DFT results

At the mBJ level, Sc2GaAlO6 [P-6m2] shows a hole mass (harmonic mean over directions) of 1.447 m_e.

At the GFN1-xTB (tight binding) level, 2H-WSSe [P6_3mc] (+2% (0001) biaxial strain) shows a hole mass (harmonic mean over directions) of 0.622 m_e, an energy relative to the unstrained cell of 9.455 meV/atom and a mean in-plane stress, positive in tension of 4.100 GPa.

At the r2SCAN level, cubic KLaHf2O6 [Fm-3m] (remark: doubtful) shows a hole mass (harmonic mean over directions) of 1.411 m_e.

According to PBEsol, cubic Ba2PbTiO6 [Fm-3m] has a hole mass (harmonic mean over directions) of 1.120 m_e, a shear modulus (Hill average) of 86.38 GPa, a Young's modulus (Hill average) of 216.6 GPa, an elastic constant C11 of 265.2 GPa, an elastic constant C12 of 87.42 GPa and an elastic constant C44 of 84.73 GPa.